r2SCAN+rVV10 gives wurtzite-type AlN with magnesium substituted on 25% and germanium on 25% of the cation sites (zero pressure, single Al₂₄Mg₁₂Ge₁₂N₄₈ SQS realization, lowest switching path found with all atoms free to move independently, 48 f.u.) (remark: not checked against measurements) a switching barrier Eb of 93.4 meV per formula unit.

DFT-r2SCAN predicts that polar orthorhombic (Pca21) HfO2 with La on 6.25% of the cation sites and compensating vacancies on 1.56% of the O sites ((001) film at -1% biaxial strain, one quasi-random Hf30La2O63 cell, uniform polarization reversal with oxygen crossing the cation planes, through Pbcm) (remark: not checked against measurements) has a switching barrier Eb of 160.8 meV per formula unit, an end-point energy difference of the switching path (final minus initial) at fixed dopant arrangement of 5.7 meV per formula unit and a Ps along c (ΔP/2) of 67.0 μC/cm².

DFT (LDA) gives ZrO₂ (polar orthorhombic, Pca2_1) with Ca on 3.12% of cation sites and O-site vacancies of which 1.56% of O sites are compensating and 3.12% uncompensated (σ = 0, Zr₃₁CaO₆₁ SQS (one configuration), homogeneous P reversal through Pbcm, O anions traversing the metal planes) (remark: not checked against measurements) a switching barrier Eb of 118.0 meV per formula unit, an end-point energy difference of the switching path (final minus initial) at fixed dopant arrangement of 11.5 meV per formula unit and a Ps along c (ΔP/2) of 64.9 μC/cm².

DFT (LDA) gives Y–Gd co-doped polar o-phase ZrO₂ (Pca2_1) with Y on 3.12% and Gd on 3.12% of cation sites, compensated by vacancies on 1.56% of O sites (stress-free cell, one SQS of composition Zr₃₀YGdO₆₃, uniform +P to -P reversal, polar ↔ spacer layers) (remark: not checked against measurements) a switching barrier Eb of 28.9 meV per formula unit, an end-point energy difference of the switching path (final minus initial) at fixed dopant arrangement of 17.3 meV per formula unit and a Ps along c (ΔP/2) of 49.6 μC/cm².

HSE06 on r2SCAN+rVV10 geometries predicts that C/O co-substituted wurtzite-type Al₀.₆₇Sc₀.₃₃N with anion fractions x_C = 4.17% and x_O = 4.17% (zero pressure, single Al₃₂Sc₁₆C₂N₄₄O₂ SQS realization, lowest switching path found with all atoms free to move independently, 48 f.u.) (remark: not checked against measurements) has a switching barrier Eb of 64.3 meV per formula unit.

DFT-r2SCAN predicts that non-centrosymmetric orthorhombic Pca21 ZrO₂ with S on 1.56% of the anion positions (zero stress, Zr₃₂O₆₃S supercell, homogeneous polarization switching via the tetragonal phase) (remark: not checked against measurements; probably an upper bound) has a switching barrier Eb of 50.0 meV per formula unit.

r2SCAN+rVV10 gives wurtzite ZnO:Zr with 4.17% cation-site substitution and 4.17% of cation sites vacant for charge compensation (zero pressure, single Zn₄₄Zr₂O₄₈ SQS realization, lowest switching path found with all atoms free to move independently, 48 f.u.) (remark: not checked against measurements) a switching barrier Eb of 68.4 meV per formula unit.

r2SCAN+rVV10 predicts that polar orthorhombic (Pca21) Hf₀.₅Zr₀.₅O₂ with N on 1.56% of the anion sites and F on 1.56% of the anion sites (stress-free, single Hf₁₆Zr₁₆O₆₂NF special quasirandom structure, collective polarization reversal through the nonpolar tetragonal intermediate) (remark: not checked against measurements) has a switching barrier Eb of 63.9 meV per formula unit, an end-point energy difference of the switching path (final minus initial) at fixed dopant arrangement of 2.2 meV per formula unit and a Ps along c (ΔP/2) of 52.1 μC/cm².

DFT (LDA) gives gadolinium-doped HfO₂ in the polar Pca2_1 phase, Gd on 6.25% of cation sites with compensating V_O on 1.56% of O sites (uniform cation-plane-crossing switching path through Pbcm (oxygen crosses), (111) film, ε_biax = -1%, one quasirandom Hf₃₀Gd₂O₆₃ cell) (remark: not checked against measurements) a switching barrier Eb of 152.9 meV per formula unit, an end-point energy difference of the switching path (final minus initial) at fixed dopant arrangement of 6.1 meV per formula unit and a Ps along c (ΔP/2) of 66.0 μC/cm².

r2SCAN+rVV10 gives wurtzite-type AlN with beryllium substituted on 16.7% and zirconium on 16.7% of the cation sites (zero stress, single Al₃₂Be₈Zr₈N₄₈ SQS, homogeneous polarization switching via the nonpolar h-BN-like phase) (remark: not checked against measurements) a switching barrier Eb of 169.6 meV per formula unit, an end-point energy difference of the switching path (final minus initial) at fixed dopant arrangement of -3.7 meV per formula unit and a Ps along c (ΔP/2) of 118.4 μC/cm².

DFT (LDA) predicts that cation-codoped polar orthorhombic HfO₂ containing Ca (6.25% of cation sites) and Ta (12.5% of cation sites) (σ = 0, Hf₂₆Ta₄Ca₂O₆₄ SQS (one configuration), homogeneous P reversal through Pbcm, O anions traversing the metal planes) (remark: not checked against measurements) has a switching barrier Eb of 152.8 meV per formula unit, an end-point energy difference of the switching path (final minus initial) at fixed dopant arrangement of 2.6 meV per formula unit and a Ps along c (ΔP/2) of 68.0 μC/cm².

DFT-r2SCAN gives wurtzite-type GaN with magnesium substituted on 16.7% and silicon on 16.7% of the cation sites ((0001) thin film, in-plane biaxial strain 0%, one Ga₃₂Mg₈Si₈N₄₈ quasirandom supercell, homogeneous ferroelectric switching along the path through the planar h-BN-like configuration) (remark: not checked against measurements) a switching barrier Eb of 522.7 meV per formula unit, an end-point energy difference of the switching path (final minus initial) at fixed dopant arrangement of 3.0 meV per formula unit and a Ps along c (ΔP/2) of 133.9 μC/cm².